Simulation summary

zinc tantalate (ZnTa2O6) (space group C2, #5), +2.4% biaxial strain parallel to (001) | DFT (r2SCAN) (remark: doubtful) | mean electron mass: 1.18 electron masses
nine-layer rhombohedral barium ruthenium trioxide, -2% biaxial strain parallel to (0001) | DFT (PBEsol) | computed band gap: 0.0 eV